[DFT-PBEsol] Sn2NiBa (R-3m, no. 166): density of states within about 0.2 eV of the Fermi energy = 0.444 states/eV per atom, average vF = 5.773 10⁵ m/s, G_VRH = 31.16 GPa, aggregate Young's modulus Y (VRH) = 79.15 GPa, C11 = 112.2 GPa, C12 = 36.15 GPa
[DFT-PBEsol] RhLa2As2(11-20) surface (P63/mmc, no. 194), slab thickness = 8.5 Å: density of states within about 0.2 eV of the Fermi energy = 0.730 states/eV per atom
[BEEF-vdW] FeHfGe (I4/mmm, no. 139): density of states within about 0.2 eV of the Fermi energy = 0.605 states/eV per atom, spin polarization near the Fermi level = -2.73 %, maximum site-projected spin moment = 2.178 Bohr magnetons
[HISS] Pt5W(100) surface (Cmmm, no. 65), slab thickness = 7.8 Å: density of states within about 0.2 eV of the Fermi energy = 0.501 states/eV per atom